Simulation summary

RPBE+D3 predicts that a Ge dopant on a Ga site (site 3 of 3) in trigonal Ga3Al3As5Sb in P3m1 (11.1% Ge doping) (remark: doubtful) has a total magnetization of the cell of 0.350 μ_B and a largest on-site spin moment of 0.045 μ_B.

RPBE gives a tetragonal ordered Sn0.5Ge0.5O2(100) slab in I-4m2 (film 3.9 angstroms in thickness) an electron affinity (EA) of 5.1 eV.

LDA predicts that a sheet of SnPtSe4 (remark: doubtful: it includes the strain energy of another functional's geometry) has an E_f of -0.3 eV atom⁻¹.

PBE gives a (110) film of Hf2PtCu (ca. 9 Å thick, outermost copper exchanged for manganese) an average distance from each atom to its closest neighbor of 2.667 Å, a z_max − z_min of the atomic positions of 7.013 Å and a d_NN between a substituted site and the rest of the film of 2.513 Å.

PET-OMat-S (machine-learned potential) predicts that an I dopant on a Te site (site 1 of 2) in orthorhombic Y4SeSTe4 in Imm2 (sublattice concentration 1/12) has a substitution energy of -0.1 eV.

WC predicts that neutral antisite Ge on the Te sublattice in a sheet of Ge4S2SeTe (32-atom cell, chemical potentials of the pure elements) (remark: doubtful: it includes the strain energy of another functional's geometry) has a defect formation energy of 1.7 eV.

PBE predicts that orthorhombic titanium monosilicide in Cmmm has a mean atomic volume of 15 Å³ per atom.

r²SCAN gives trigonal Hf3Mo2WC3N3 in P31m a near-Fermi-level density of states (DOS, window half-width ≈ 0.4 eV) of 0.357 states/eV per atom.

r²SCAN predicts that Sn3Si5 in P-43m has a mean atomic volume of 25 Å³ per atom.

EAM (force field) gives a tetragonal TaNiAl2(100) slab in I-4m2 (film 5.7 angstroms in thickness) a surface energy of 1.3 J/m^2.

PBE predicts that the (110) surface of VPtNi in Pmmm (4.3 Å film) (remark: doubtful: it includes the strain energy of another functional's geometry) has a surface energy of 2.1 J/m^2.

rev-vdW-DF2 gives a sheet of graphite (carbon) in P63/mmc (layer count 4) (remark: doubtful) a cleavage energy of 0.4 J/m^2.

LDA predicts that spinel zinc indate in Fd-3m has an E_f of -1.7 eV atom⁻¹.

PBE+D3(BJ) gives trigonal ordered In0.25Ga0.75S in P3m1 a cell length a of 3.668 Å and a c-axis lattice parameter of 15.60 Å.

PET-OMat-S (machine-learned potential) predicts that monoclinic MgCdZn2Se2S2 in Cm has an incompressibility of 55 GPa.

PBE predicts that tetragonal Cu2AlGaS4 in I-4 (remark: doubtful) has a static dielectric constant of 10.

LDA gives monoclinic Hf6Co3NiSi6 in Cm a near-Fermi-level density of states (DOS, window half-width ≈ 0.4 eV) of 0.685 states/eV per atom.

PBE+D3(BJ) predicts that a sheet of trigonal hafnium ditelluride in P-3m1 (layer count 2) has a cleavage energy of 0.5 J/m^2.

HSE06@PBE gives the (110) surface of NaAlAsI in Fmmm (11.7 Å film) an ionization potential of 4.7 eV.

PBEsol gives a Sc dopant on a Th site in FeB-type thorium monosilicide (sublattice concentration 1/16) a near-Fermi-level density of states (DOS, window half-width ≈ 0.4 eV) of 0.762 states/eV per atom.

PET-MAD-S 1.6 (machine-learned potential) gives tetragonal ordered Cs0.5K0.5Cl in P4/mmm a mean atomic volume of 32 Å³ per atom.

LDA predicts that a 3C-elemental silver(001) slab (film 4.1 angstroms in thickness) has a near-Fermi-level density of states (DOS, window half-width ≈ 0.2 eV) of 0.327 states/eV per atom.

PBEsol gives the (010) surface of Cs2AuCuO2 in C2/m (8.7 Å film) an average distance from each atom to its closest neighbor of 2.195 Å, a film thickness measured between the outermost atomic centers of 5.719 Å and a separation of the closest pair of atoms of 1.815 Å.

r²SCAN predicts that monoclinic Cu4Mn2SiGeS8 in Pm has a net magnetic moment μ of 0.6 μB per atom.

PBE+D3(BJ) predicts that the (010) surface of Pb3GeSn2 in Imm2 (7.0 Å film) has a vacuum work function of 4.4 eV.

PET-OMat-S (machine-learned potential) gives a neutral N interstitial in L12 Fe3Pd (32-site supercell, μ_Pd at the Pd-rich limit) a defect formation energy of -0.8 eV.

WC predicts that the (0001) surface of MnCo2 in P-3m1 (6.0 Å film) (remark: doubtful) has a calculated band-gap energy of 0.0 eV.

PBEsol predicts that an orthorhombic TiIrO4(010) slab in Cmmm (film 9.7 angstroms in thickness) has a vacuum work function of 5.7 eV.

PBEsol gives HfSiO4 in P2 an average distance from Hf to its 4 nearest neighbors of 1.963 Å.

PBE gives a neutral vacancy in body-centered cubic vanadium (32 atoms/cell) an average outward relaxation of the first-neighbor shell around the defect of -0.155 Å and a largest displacement of a host atom of 0.155 Å.

LDA gives orthorhombic ZrSnGeSiO8 in Imm2 a mean atomic volume of 10 Å³ per atom.

PBE gives an orthorhombic SrCu2O3(100) slab in Pmmn (film 8.0 angstroms in thickness) a surface energy of 0.7 J/m^2.